Calculated properties

aqueous [Ti(C6H5O3)(OH)(H2O)3]²⁺ (distorted octahedral, singlet, ligand bound by 1 carbonyl O and 1 phenolic O; ligand, in any protonation state: maltolate) was studied in B3LYP-D4/C-PCM with no outer waters, where its Ti–O_phenolic distance equals 1.876 Å, its length of the Ti–O bond to the ligand's carbonyl group equals 2.069 Å, its d(Ti–OH) equals 1.753 Å, its shortest bond distance between titanium and an aqua ligand equals 2.070 Å and its longest Ti–O(H2O) bond equals 2.075 Å.